DFT results

[hybrid DFT (HSE06)] alpha-quartz SiO2 in P3221, Ga on Si's site next to interstitial H, in its lowest form at each charge (remark: the supercell may bias an open shell's anisotropy; not checked against measurements): slope of the formation energy with tensile biaxial strain in the (001) plane (charge +1, Fermi level at the valence band top) = -41 meV/%, slope of the formation energy with tensile strain under uniaxial stress along [100] (charge +1, Fermi level at the valence band top, minimum over orientations) = -35 meV/%, slope of the formation energy with tensile strain under uniaxial stress along [100] (charge +1, Fermi level at the valence band top, maximum over orientations) = 1 meV/%
[hybrid DFT (HSE06)] alpha-alumina in R-3c, substitutional Zr impurity at the Al site adjacent to a substitutional N impurity at the O site (Zr_{Al}–N_{O}), lowest-energy configuration for each charge state (remark: the supercell may bias an open shell's anisotropy; not checked against measurements): slope of the formation energy with tensile biaxial strain in the (001) plane (charge -1, Fermi level at the valence band top) = -517 meV/%, slope of the formation energy with tensile strain under uniaxial stress along [100] (charge -1, Fermi level at the valence band top, minimum over orientations) = -195 meV/%, slope of the formation energy with tensile strain under uniaxial stress along [100] (charge -1, Fermi level at the valence band top, maximum over orientations) = -156 meV/%
[hybrid DFT (HSE06)] β-silicon nitride in P63/m, substitutional C impurity at the Si site adjacent to a substitutional C impurity at the N site (C_{Si}–C_{N}), lowest-energy configuration for each charge state (remark: the supercell may bias an open shell's anisotropy; not checked against measurements): slope of the formation energy with tensile biaxial strain in the (001) plane (charge 0) = 116 meV/%, slope of the formation energy with tensile strain under uniaxial stress along [100] (charge 0, minimum over orientations) = 11 meV/%, slope of the formation energy with tensile strain under uniaxial stress along [100] (charge 0, maximum over orientations) = 51 meV/%